DFT results

water attack facilitated by H2SO4(aq) on the SiN_x model cluster Si(NHSiH3)2F-NHSiH3 with rupture of the Si–N bond, extra explicit H2O: 3, etchant: 1 mol/L, preassociated, mechanism: associative / ωB97M-V/SMD//B3LYP-D4 (remark: this method missed its lab check) / free energy of the sixth intermediate, an adduct, with respect to the isolated reactants at 25 °C: -1.6 kJ/mol